Simulation summary

PET-MAD-S 1.6 (machine-learned potential) run on ordered PbSe₀.₇₅Te₀.₂₅ [C2/m, No. 12], (100)-plane biaxial strain: +0.75% finished: strain-induced change in total energy = 0.581 meV atom⁻¹, mean in-plane stress (negative in compression) = 0.385 GPa
MACE-MPA-0+D3(BJ) (machine-learned potential) run on Mg₂TiGeO₆ [R3, No. 146], under biaxial strain of +3.6% in the (0001) plane, other dimensions fixed finished: strain-induced change in total energy = 35.02 meV atom⁻¹, mean in-plane stress (negative in compression) = 14.44 GPa